We ran r2SCAN on r2SCAN+rVV10 geometries on a C atom (in CH5AlN; bonded to 3 H and Al) of the adsorbed product of the step O-AlMe2* + NH3 → O-AlMe(NH2)* + CH4 (earlier: AlMe3 monomer binds at O-H and loses Me as CH4) on (101) surface of α-cristobalite SiO₂ with a single-silanol density of 4.9 nm⁻² (coverage 0.61 per nm²) (remark: the product may have lower forms) and found that its Bader charge of C (ground state) is -0.75 e, its Bader charge of C (with the core hole, counting its charge) is -1.37 e and its adsorbate's gain of Bader electrons with the core hole (which overstates the charge transfer) is 0.10.